Crystal & Symmetry & System & Functional & Remark & Result \\
\hline
bare (100)-oriented Cu & - & band of the antisymmetric Cu-N stretch of N bonded to two C and two Cu (mixed with the skeletal bend at N bonded to two C and two Cu; one mode per cell) at the reacting site after the step SiMe3(NMe2) → SiMe3* + NMe2*, 1.0 nm² surface cell & rev-vdW-DF2 & such values missed their lab check in r2SCAN+rVV10; the product may have lower forms & harmonic frequency 380 cm-1 \\
H:Si0.5Ge0.5(100)-2×1 with both atoms of every dimer singly H-terminated & - & band of the C-H stretch of CH2 bonded to C and N (mixed with the symmetric C-H stretch of CH3 bonded to N; the lower in wavenumber of 2 such; 3 modes per cell) at the reacting site after the step Si-H* + Hf(NEtMe)4 → Si-Hf(NEtMe)3* + HNEtMe, 1.2 nm² surface cell & r2SCAN+rVV10 & one random arrangement of the alloy; the product may have lower forms & intensity-weighted mean harmonic frequency 2946 cm-1; anharmonic frequency (Morse estimate) 2813 cm-1; harmonic wavenumber ν̃ of the deuterated analogue (D instead of H) 2138 cm-1 \\
C-type yttrium(III) oxide & - & Si on the Y site, charge +2, C1 but nearly C2 symmetry, local vibrational mode: the 3rd highest of 4 & HSE06 at r2SCAN's lattice & its lab check passed, but had no case like this & harmonic vibrational frequency 770 cm-1 \\
θ-aluminium oxide & - & N on the O site neighboring a missing Al atom, charge +4, at a 3-fold site of O, Cs symmetry, local vibrational mode: the 3rd highest of 3, mostly of atoms other than the defect's N & RPBE at r2SCAN's lattice & its lab check passed, but had no case like this; the structure may be metastable in r2SCAN & harmonic mode frequency ω (100-site supercell, Brillouin zone sampled at one point) 1051 cm-1 \\
AlN(10-10), with one NH2 on each top Al and one H on each top N & - & band of the rock of NH2 bonded to Hf (2 modes per cell) at the reacting site after the step N-H* + N-Hf(NH2)3* → (N)2Hf(NH2)2* + NH3 (earlier: HfCl4 binds at N-H and loses Cl as HCl, then NH3 replaces the grafted group's Cl with NH2, releasing HCl (three times)), 0.9 nm² cell & r2SCAN+rVV10 & the product may have lower forms; less sure, as it couples to atoms that were held & intensity-weighted mean harmonic frequency 548 cm-1 \\
wurtzite GaN & P63mc & Ge on Ga's site next to Mg on Ga's site, charge 0, C1 symmetry, local vibrational mode: the highest of 4, mostly of atoms other than the defect's Mg & HSE06 at r2SCAN's lattice & may lie within the host's longitudinal optical band & harmonic vibrational frequency 765 cm-1 \\
zincblende gallium(III) phosphide & - & N on the P site neighboring a missing Ga atom, charge -3, C3v symmetry, local vibrational mode: the 2nd highest of 2, in a phonon gap & HSE06 at r2SCAN's lattice & its lab check passed, but had no case like this & harmonic mode frequency ω (64-site supercell, Brillouin zone sampled at one point) 305 cm-1 \\
bare (111)-oriented Ir & - & band of the skeletal bend at N bonded to two C and two Ir (mixed with the rock of CH3 bonded to N; the highest in wavenumber of 3 such; one mode per cell) at the reacting site after the step Hf(NMe2)4 → Hf(NMe2)3* + NMe2*, 1.0 nm² surface cell & rev-vdW-DF2 & such values missed their lab check in r2SCAN+rVV10; the product may have lower forms & harmonic frequency 518 cm-1 \\
amorphous SiO2 with 4.1 OH per nm² & - & band of the Si-O stretch of O bonded to Hf and Si (mixed with the symmetric Hf-O stretch of O bonded to Hf and Si; the higher in wavenumber of 2 such; one mode per cell) at the reacting site after the step O-H* + O-HfI3* → (O)2HfI2* + HI (earlier: HfI4 binds at O-H and loses I as HI), 1.5 nm² cell & GGA-PBEsol & such values missed their lab check in r2SCAN+rVV10; one small patch, and a learned potential made the glass; the product may have lower forms & harmonic frequency 1053 cm-1 \\
zircon-type hafnium orthosilicate & - & B on the Si site neighboring La on the Hf site, charge 0, Cs symmetry, local vibrational mode: the 2nd highest of 3 & PBEsol at r2SCAN's lattice & its lab check passed, but had no case like this; may lie within the host's longitudinal optical band & harmonic vibrational frequency 1147 cm-1 \\
a-InGaZnO4 surface at a coverage of 6.9 OH/nm² & - & band of the Ga-O stretch of OH bonded to Ga and Mo (one mode per cell) at the reacting site before the step O-MoO2Cl* + H2O → O-MoO2(OH)* + HCl (earlier: MoO2Cl2 binds at O-H and loses Cl as HCl), 1.2 nm² surface cell & GGA-PBEsol & such values missed their lab check in r2SCAN+rVV10; one small patch, and a learned potential made the glass & harmonic frequency 568 cm-1 \\
orthorhombic HfO2 (hafnium dioxide) & Pca21 & Y on the Hf site neighboring a H interstitial defect, charge -2, C1 symmetry, local vibrational mode: the 2nd highest of 3 & r2SCAN meta-GGA & - & harmonic vibrational frequency 1241 cm-1; harmonic mode frequency ω (96-site supercell, Brillouin zone sampled at one point) 1260 cm-1; harmonic vibrational frequency of the deuterated defect (H → D) 904 cm-1 \\
bixbyite In2O3 & Ia-3 & Ti on In's site next to interstitial O, charge -1, C1 symmetry, local vibrational mode: the highest of 4 & r2SCAN meta-GGA & its lab check passed, but had no case like this & harmonic vibrational frequency 810 cm-1; harmonic vibrational frequency with ¹⁸O substituted for ¹⁶O at the defect O atom 785 cm-1; harmonic wavenumber after ¹⁶O → ¹⁸O isotope substitution at an O site 2.44 Å from the defect O atom 804 cm-1 \\
4H-carborundum & - & Sc on the Si site neighboring an O interstitial defect, 4H polytype, charge 0, Cs symmetry, local vibrational mode: the highest of 2, mainly a stretch of C-O & HSE06 at r2SCAN's lattice & - & harmonic vibrational frequency 1291 cm-1 \\
β-Ga2O3 & C2/m & Be on Ga's site next to F on O's site, charge 0, at a 4-fold site of Ga and a 3-fold site of O, Cs symmetry, local vibrational mode: the 2nd highest of 2 & HSE06 at r2SCAN's lattice & its lab check passed, but had no case like this; may lie within the host's longitudinal optical band & harmonic vibrational frequency 854 cm-1 \\
bare (110)-oriented Mo & - & gain peak (mostly the umbrella of CH3 bonded to three Mo) in the infrared difference spectrum (after less before, reacting groups only, field normal to the surface, 20 cm-1 line width) of the step OMe* → O* + CH3* (earlier: OMe is adsorbed alone), 1.1 nm² surface cell & r2SCAN+rVV10 & such values missed their lab check in r2SCAN+rVV10; the product may have lower forms & harmonic frequency 1294 cm-1 \\
zincblende indium(III) phosphide & F-43m & antisite P on the In sublattice neighboring a missing In atom, charge -1, Cs symmetry, local vibrational mode: the highest of 10 found about its light atoms, mainly a stretch of P-P & HSE06 at r2SCAN's lattice & further local modes may be missing & harmonic mode frequency ω (64-site supercell, Brillouin zone sampled at one point) 428 cm-1 \\
β-Si3N4(0001) with 6.0 NH2 and 6.0 NH per nm² & - & band of the antisymmetric N-H stretch of hydrogen-bonded NH2 bonded to Ru and Si (one mode per cell) at the reacting site after the step Ru(chd)(CO)3 → Ru(chd)(CO)2* + CO (chd = 1,3-cyclohexadiene), 1.5 nm² cell & r2SCAN+rVV10 & such values missed their lab check in r2SCAN+rVV10; the product may have lower forms & harmonic frequency 3480 cm-1; harmonic wavenumber ν̃ of the deuterated analogue (D instead of H) 2552 cm-1 \\
bare Ru(0001) & - & band of the rock of CH3 bonded to Ru and Si (mixed with the rock of CH3 bonded to Si; the 3rd highest in wavenumber of 3 such; 3 modes per cell) at the reacting site after the step SiHMe3 → SiMe3* + H*, 1.0 nm² cell & r2SCAN+rVV10 & such values missed their lab check in r2SCAN+rVV10; the product may have lower forms & intensity-weighted mean harmonic frequency 711 cm-1; harmonic wavenumber ν̃ of the deuterated analogue (D instead of H) 521 cm-1 \\
otherwise hydrogen-terminated Si(110) surface & - & band of the bend of SiH bonded to Ge and two Si (2 modes per cell) at the reacting site after the step Br* + H* → HBr(g) (at two bonded surface atoms (Ge-Br and Ge-H)), 1.3 nm² surface cell & rev-vdW-DF2 & the product may have lower forms & intensity-weighted mean harmonic frequency 590 cm-1 \\
wurtzite zinc(II) oxide & - & Li on the Zn site neighboring a Li interstitial defect, charge 0, Cs symmetry, local vibrational mode: the 3rd highest of 8, mostly of atoms other than the defect's Li and Li & HSE06 at r2SCAN's lattice & its lab check passed, but had no case like this; the structure may be metastable in r2SCAN; may lie within the host's longitudinal optical band & harmonic vibrational frequency 602 cm-1 \\
monoclinic ZrO2 & P21/c & C on O's site next to Y on Zr's site, charge +2, at a 3-fold site of O, C1 symmetry, local vibrational mode: the highest of 2, mainly a stretch of O-C & HSE06 at r2SCAN's lattice & its lab check passed, but had no case like this & harmonic vibrational frequency 1125 cm-1 \\
bare (111)-oriented Al & - & gain peak (mostly the C-O stretch of CO bonded to Al) in the infrared difference spectrum (after less before, reacting groups only, field normal to the surface, 20 cm-1 line width) of the step Ru(dmbd)(CO)3 → Ru(dmbd)(CO)2* + CO* (dmbd = 2,3-dimethylbutadiene), 1.1 nm² surface cell & r2SCAN+rVV10 & such values missed their lab check in r2SCAN+rVV10; the product may have lower forms & harmonic frequency 1981 cm-1 \\
otherwise hydrogen-terminated Ge(110) surface & - & band of the antisymmetric stretch of H bonded to B and Ge (one mode per cell) at the reacting site after the step B2H6(g) → BH3* + BH3(g) (at two bonded surface atoms (bare Ge and bare Ge)), 1.4 nm² surface cell & r2SCAN+rVV10 & the product may have lower forms & harmonic frequency 1393 cm-1; harmonic wavenumber ν̃ of the deuterated analogue (D instead of H) 990 cm-1 \\